Computed values

formula, space group, case, functional, E_surf [J/m2]
Sc6Ti20IrN27, Fm-3m, (100) surface, r2SCAN, 1.33
MoC, I41md, (112) facet, LDA, 3.98
BaPb9W10O40, I-4, (103) facet, r2SCAN, 0.48
Y5Cu4Sb3, P-3m1, (01-13) facet, r2SCAN, 0.90
mohite (Cu2SnS3), -, (110) facet, r2SCAN, 0.41
K2WO4, C2/m, (100) surface, r2SCAN, 0.28
hexagonal ZrO, -, (11-22) facet, PBEsol, 1.80
Zn7Be24GeTe32, Cm, (010) facet, r2SCAN, 0.33